Q: What does r2SCAN+rVV10 give for BaTiO3 in the perovskite structure with 4 Sr and 4 Zr substituting for Ba and Ti, respectively, per 8 f.u. (one quasi-random cell, stress-free, space group P1) (remark: not checked against measurements)?
A: The average Ba bond length is 2.860 angstrom, the shortest bond distance involving barium is 2.661 angstrom, the Ba-site ECoN is 11.2, the maximum barium offset with respect to its site in the ideal structure is 0.12 angstrom, the average Sr bond length is 2.777 angstrom and the shortest bond distance involving strontium is 2.563 angstrom.

Task: estimate the r2SCAN+rVV10 result for a (001)-oriented BaTiO3/BaZrO3 perovskite superlattice (1 and 1 cation planes in turn, stress-free, space group Amm2) (remark: not checked against measurements).
Answer: average Ba bond length 2.903 angstrom, shortest bond distance involving barium 2.821 angstrom, Ba-site ECoN 11.8, maximum barium offset with respect to its site in the ideal structure 0.12 angstrom, average Ti bond length 1.909 angstrom and shortest bond distance involving titanium 1.843 angstrom